Simulation summary

Formula & Case & Theory & Remark & Initial-state In 1s binding-energy shift (relative to its element's mean in the defect-free film) [eV] & Initial-state In 1s binding-energy shift (relative to the same atom without the defect) [eV] \\
\hline
amorphous In-Zn oxide (In:Zn = 1:5) & In atom (bonded to 5 O; 3.85 Å from the defect) at an O vacancy holding one H (charge -1; as H on metal; the missing O was bonded to 1 In and 3 Zn; nearest metals Zn at 1.9 Å, Zn at 2.0 Å, Zn at 2.1 Å, In at 2.6 Å and Zn at 3.1 Å) & DFT-r2SCAN & not checked against measurements; a learned potential made the glass; metals trap two of the electrons, and in HSE06 such forms are almost never as stable as charge +1; without the cell's charged background, about 0.2 eV higher per unit of positive charge; with the core hole its sign may differ & 0.31 & -0.19 \\